Computed values

Task: estimate the HSE06 result for a vacancy on the Ga site near the interface of SiO₂ and GaN (11̄00) (6.2 Å from the interface 2 plane, in GaN, coordinated to 4 N) (remark: one site in one model; this method missed its lab check).
Answer: vertical charge transition level above the GaN VBM (charge -1 → -2) 2.53 eV, Franck-Condon relaxation energy in charge state -2 after the vertical transition from -1 0.58 eV, vertical charge transition level above the GaN VBM (charge -2 → -1) 1.39 eV, Franck-Condon relaxation energy in charge state -1 after the vertical transition from -2 0.55 eV and configuration-coordinate difference ΔQ between the -1 and -2 charge states 1.9 amu^½ Å